According to PBEsol+D3(BJ), ordered Al0.5In0.5P0.25As0.5Sb0.25 (Pmm2, orthorhombic) has a mixing energy relative to In4PAs2Sb and Al4PAs2Sb in the Pmm2 structure of 11.08 meV per atom.